Formula; Space group; System; Theory; Remark; Total magnetic moment per cell [Bohr magnetons]; Maximum spin magnetic moment on a single atom [Bohr magnetons]
3C-SiC; F-43m; B substituting for C, 1 in 16; LDA; doubtful; 0.262; 0.046